DFT results

Ge2SSe, sheet, +2% uniaxial strain in its plane, at right angles to a shortest lattice vector | HSE06@PBE | electron affinity 3.08 eV
Ge2Sb2S5, sheet | DFT (PBE) | electron affinity 4.92 eV
As$_{2}$S$_{3}$ (diarsenic trisulfide), 2D sheet, +2% in-plane uniaxial strain perpendicular to the shortest lattice vector, other dimensions fixed | HSE06@PBE | electron affinity 3.50 eV
SnSb$_{2}$S$_{2}$Te$_{2}$, 2D sheet, strained +2% along both in-plane axes | revPBE (remark: doubtful) | electron affinity 4.87 eV
ZrTiSeS$_{3}$O$_{2}$, 2D sheet, strained +2% along both in-plane axes | DFT (PBEsol) (remark: doubtful) | electron affinity 4.60 eV
PbCl2, sheet, +4.5% biaxial strain in its plane | DFT (PBE) | electron affinity 4.45 eV
BiSbSeTe$_{2}$, 2D sheet | RPBE+D3 (remark: doubtful) | electron affinity 4.32 eV
ordered Cd$_{0.5}$Zn$_{0.5}$Cl$_{2}$, 2D sheet | DFT (PBE) | electron affinity 3.78 eV
GeBiSbSe4, sheet | rSCAN (remark: doubtful) | electron affinity 4.86 eV
GaSbSe$_{3}$, 2D sheet | DFT (LDA) (remark: doubtful) | electron affinity 5.13 eV
WSSe, sheet | HSEsol (remark: doubtful) | electron affinity 3.87 eV
ZrSe$_{3}$ (zirconium triselenide), 2D sheet, strained +1.6% along both in-plane axes | DFT (r2SCAN) | electron affinity 4.88 eV
In6TeS5, sheet, +1.5% uniaxial strain along a shortest lattice vector, other dimensions held | HSE06@PBE (remark: doubtful) | electron affinity 4.18 eV
CdBr2, sheet, +1.5% biaxial strain in its plane | DFT (r2SCAN) | electron affinity 3.79 eV
ordered Hf$_{0.5}$Zr$_{0.5}$SSe, 2D sheet | DFT (PBEsol) | electron affinity 5.23 eV
ordered PbSe$_{0.5}$S$_{0.5}$, 2D sheet | HSEsol | electron affinity 2.85 eV
ordered W$_{0.5}$Mo$_{0.5}$Se$_{1.5}$Te$_{0.5}$, 2D sheet, -0.75% in-plane uniaxial strain perpendicular to the shortest lattice vector | RPBE (remark: doubtful) | electron affinity 3.83 eV
SnGeO4, sheet, -1.6% uniaxial strain along a shortest lattice vector | DFT (PBEsol) | electron affinity 5.42 eV
H$_{2}$MnO$_{2}$, 2D sheet, strained +1% along both in-plane axes | hybrid DFT (HSE06) | electron affinity 1.40 eV
CdF2, sheet, +1% biaxial strain in its plane | DFT (r2SCAN) | electron affinity 4.47 eV
WTe$_{2}$ (tungsten telluride), 2D sheet, strained +2% along both in-plane axes | HSEsol | electron affinity 3.74 eV
HfPtSSe$_{3}$, 2D sheet, strained +3% along both in-plane axes | DFT (PBE) (remark: doubtful) | electron affinity 4.84 eV
CrPO$_{4}$ (chromic phosphate), 2D sheet | DFT (PBE) (remark: doubtful) | electron affinity 5.33 eV
BN (boron nitride), 2D sheet | DFT (PBE) | electron affinity 1.16 eV